compound	space group	case	functional	nearest-neighbor Co-As distance (charge state 0) [Å]	Co dopant offset from the lattice site at q = 0 [Å]	nearest-neighbor Co-As distance (charge state -1) [Å]	Co dopant offset from the lattice site at q = -1 [Å]
ordered AlSb0.125As0.875	F-43m	cobalt substitutional on aluminum, ordered alloy, 16e, local environment 3As+1Sb, average bond 2.49 Å	DD-RSH-CAM	2.48	0.07	2.49	0.05